Computed values

compound, case, functional, remark, calculated initial band gap E_g of the thin slab with its surface states [eV], calculated thin-slab E_g at the TS including surface states [eV], calculated energy gap of the reacted thin slab including surface states once any gaseous product has left [eV]
(101) face of α-cristobalite (SiO2) bearing 4.9 single silanols (≡Si–OH) per square nanometre, "reaction Ga-O-H* + InMe3 → Ga-O-InMe2* + CH4 (next cycle's ligand exchange; following O-H* + GaMe3 → O-GaMe2* + CH4 and then O-GaMe2* + H2O → O-GaMe(OH)* + CH4 and then O-GaMe(OH)* + H2O → O-Ga(OH)2* + CH4; the grafted Ga is bonded to one O and one OH of the surface), 1.63 nm² supercell", r²SCAN+rVV10, the reference surface relaxed to a lower form; the starting fragment isn't quite the equation's, 6.08, 4.98, 5.14